Calculated properties

Mg2GeO2S2 (space group Cm) by DFT (LDA) → directionally averaged hole effective mass (harmonic mean) 0.559 m_e
HfO2, sheet by DFT (r2SCAN) → E_vac − E_VBM 8.26 eV
Li3Hg (space group Pm-3m) by DFT-PBE → density of states within about 0.2 eV of the Fermi energy 0.366 states/eV per atom, Fermi velocity averaged over the Fermi surface 8.260 10⁵ m/s
ZrSnS2Se2, isolated sheet, -2% uniaxial strain along the shortest lattice vector by LAK (remark: doubtful) → E_vac − E_VBM 6.18 eV
orthorhombic perovskite RbNbO3 by GW (G0W0@PBE) → calculated direct gap Eg,dir 4.350 eV
In2GaAlO6 (space group P-6m2), (0001) biaxial strain, ε = +0.5% by HSE06@PBE → calculated band gap Eg 3.40 eV
Sr2YRuO6 (space group R-3) by DFT (LDA) (remark: doubtful: it includes the strain energy of another functional's geometry) → E_form -2.78 eV per atom
HfPtS4 (space group P2/m), (100) biaxial strain, ε = +2% by GW (G0W0@LDA) → calculated band gap Eg 1.22 eV